Simulation summary

We ran r2SCAN+rVV10 on an isolated MgO(100) slab of 8 cation planes built from the B1 (Fm-3m) phase (2 by 2 cell, each surface having taken up 5 H$_{2}$O for every 35 Å²) (remark: not checked against measurements) and found that its diagonal component of the surface stress tensor along the 5.92 Å cell edge (tension positive) is 0.83 N/m, its tension-positive surface stress at right angles to the cell's 5.92 Å side is 0.83 N/m and its abs. shear surface stress (along the 5.92 Å cell axis) is 0.16 N/m.